Simulation summary

ωB97M-V/SMD//B3LYP-D4 with 12 explicit outer waters gives [Pd(C5H7O2)(H2O)2]+ in water (square planar, singlet, ligand bound by 2 carbonyl O; ligand, in any protonation state: acetylacetonate) a net IAO charge on the outer-sphere waters of 0.28 e.
DFT (r2SCAN) gives a Ga atom (bonded to 4 O; 3.82 Å from the defect) at an O vacancy holding two H (charge +2; as one H on metal and a hydroxyl; the missing O was bonded to 1 In, 1 Ga and 1 Zn; nearest metals Zn at 1.9 Å, In at 2.1 Å, Ga at 2.7 Å, Zn at 3.4 Å and Zn at 3.4 Å) in InGaZnO4 (amorphous, low density, 5.53 g/cm³) (remark: such values missed their lab check; a learned potential made the glass) a ⁷¹Ga quadrupole coupling constant (C_Q) of 18.1 MHz and an EFG asymmetry parameter η of 0.86.
rev-vdW-DF2 predicts that Hf(OMe)4 adsorbed on Ru(0001), with a full layer of H in fcc hollows (not dissociated, surface concentration 0.99E14 cm-2) (remark: not checked against measurements; counts from the monomer, though the vapour can be largely dimers) has an energy of adsorption, negative when adsorption is favorable of -0.63 eV.
rev-vdW-DF2 gives SiH2I2_ad → SiHI2_ad + H_ad on RhSi(011) (MnP-type, Si-terminated, axes b < a < c) (remark: it probably has a faster way to split; the saddle is mainly another motion than the bond's breaking) a TS Si···H distance (bond cleavage) of 1.56 angstrom, a transition-state imaginary-mode wavenumber with immobile slab atoms, sign dropped of 51 1/cm, a net Bader charge of the adsorbate at the transition state of 0.06 e and an E_ZPE(TS) − E_ZPE(IS) of -0.01 eV.
r2SCAN+rVV10 gives a slab model of the monoclinic Hf0.5Zr0.5O2 (111) surface (P21/c, free-standing, 5 cation layers) (hafnium and zirconium occupying alternate planes, 4 HF added to each face of the 49 Å² cell) (remark: not checked against measurements; sensitive to the arrangement of H) a mean cation Bader charge QB in cation layer 1 from the higher-vacuum-level side of 2.70 e, a mean cation Bader charge QB in cation layer 2 from the higher-vacuum-level side of 2.66 e, a mean cation Bader charge QB in cation layer 3 from the higher-vacuum-level side of 2.67 e, a mean cation Bader charge QB in cation layer 4 from the higher-vacuum-level side of 2.66 e and a mean cation Bader charge QB in cation layer 5 from the higher-vacuum-level side of 2.71 e.
harmonic transition-state theory on rev-vdW-DF2 gives MoO2Br2* dissociation to MoOBr2* + O* on Br/Mo(110) with 5.3 Br atoms/nm² (A = 1.12 nm²) (remark: this method missed its lab check on clean surfaces' barriers; the layer rearranges into a higher form than its reference, and a lower one may exist; the saddle has no imaginary mode on a rigid slab; may be too fast, as any rise to the separated fragments isn't counted) a log10 k_fwd (s⁻¹) at 200 °C of 11.1, a log10 k_fwd (s⁻¹) at 300 °C of 11.4 and a log10 k_fwd (s⁻¹) at 400 °C of 11.6.
CCSD(T)//PBE0-D3(BJ) gives the gas-phase reaction AlF3 + NH3 → AlF2(NH2) + HF (remark: not checked against measurements) a ΔrH(298 K) of 76.3 kJ/mol.
RPBE ΔSCF on r2SCAN+rVV10 geometries predicts that a Cl atom (in ClSi; bonded to Si) of reacted SiH2Cl2 (split into ClSi (on Ru), 2 × H (on Ru) and Cl (on Al and Ru)) on clean RuAl(110) (adsorbate coverage of 1.00 per nm²) (remark: not checked against measurements; other products may be lower) has a ΔBE(Cl 2p3/2) vs. Cl bonded to Si in SiH2Cl2(g) (adsorbate-free surface work function Φ added) of -2.62 eV.
HSE06 ΔSCF on r2SCAN+rVV10 geometries predicts that a surface O atom (bonded to 3 Zr, and to Mo of the adsorbate; 0.9 Å below the adsorbate-free surface's top heavy atom) beside intact adsorbed MoO2Cl2 on bare m-ZrO2(-111) surface (adsorbate coverage of 0.75 per nm²) (remark: its lab check passed, but had no case like this; at best metastable, as a reacted form is lower) has a BE(O 1s) relative to E_vac of the surface prior to adsorption (single-line experimental calibration) of 534.76 eV and an O 1s relative binding energy (substrate line set to zero) of -0.42 eV.
ωB97M-V//ωB97X-D3(BJ) gives the dissociation of TiF(OH)⁺ into TiF and OH⁺ in the gas phase (remark: not checked against measurements) a ΔE_diss(0 K) of 10.92 eV.
RPBE//rev-vdW-DF2 predicts that CH2NH2 adsorbed on Si-terminated tetragonal MoSi2(112) (remark: the same calculation in rev-vdW-DF2 missed its lab check) has a formation energy relative to CH4(g), NH3(g) and H2(g) of 1.02 eV.
RPBE//rev-vdW-DF2 gives N(CH3)2 adlayer on the Ru/Si-terminated RuSi(110) surface (CsCl structure) (A = 0.97 nm²) (remark: not checked against measurements; the surface itself rearranges) an integral formation energy per adsorbate at 6.2 nm⁻² coverage, vs. CH4(g), NH3(g) and H2(g) of 3.67 eV.
HSE06-D3(BJ)//r2SCAN+rVV10 with a CCSD(T) cluster correction gives the etch step (*O)(*Si)(*SiH)SiH + HCl(g) → (*Si)(*SiH)SiHCl + *OH (HCl breaking the Si-O back bond; O inserted in one of its back bonds) on hydrogen-passivated Si(100)-2×1 surface with one hydrogen atom on each dimer atom (in-plane cell area of 1.18 nm²) (remark: not checked against measurements) an E_ads of the reactant (negative if bound) of -0.29 eV and an energy of reaction (infinitely separated reactants to product) of 0.64 eV.
DFT (PBEsol) gives wurtzite GaN co-doped with Zn (16.7% of cation sites) and Ti (16.7% of cation sites) (fully relaxed, single Ga32Zn8Ti8N48 SQS, single domain) (remark: not checked against measurements) an elastic stiffness coefficient c11 (Voigt notation) of 298 GPa, an elastic stiffness coefficient c12 (Voigt notation) of 132 GPa, an elastic stiffness coefficient c13 (Voigt notation) of 110 GPa, an elastic stiffness coefficient c33 (Voigt notation) of 304 GPa and an elastic stiffness coefficient c44 (Voigt notation) of 74 GPa.
ωB97M-V//ωB97X-D3(BJ) predicts that the gas-phase abstraction Ru(EtCp)2 + OH → Ru(cyclo[C(CH2CH2)CHCHCHCH])(EtCp) + H2O (remark: this method missed its lab check on transition metals' reaction enthalpies) has a reaction enthalpy ΔHr (298 K) of -68.4 kJ/mol, a reaction free energy ΔG at 100 °C and 1 bar of -74.7 kJ/mol, a reaction free energy ΔG at 200 °C and 1 bar of -76.8 kJ/mol, a reaction free energy ΔG at 300 °C and 1 bar of -79.2 kJ/mol and a reaction free energy ΔG at 400 °C and 1 bar of -81.6 kJ/mol.
optB88-vdW//r2SCAN+rVV10 gives bis(2,4-dimethylpentadienyl)ruthenium adsorbed on a full inhibitor layer of acetic acid (bound by AcOH + OH* → C2H3O2* + H2O; 3.4 per nm²), less one molecule per cell, on amorphous SiO2 with 4.1 OH per nm² (1.45 nm² cell) (remark: not checked against measurements; one patch of a glass that a learned potential made; the slab has a lower form) an adsorption energy for molecular (undissociated) adsorption, negative if favourable of -1.06 eV.